Calculated properties

HISS gives the Hg-Sn-Bi compound HgSnBi₂ (space group P4₂/mmc) (remark: doubtful: it includes the strain energy of another functional's geometry) a total-energy difference E − E(ordered Fm3̄m) of -1.632 meV per atom.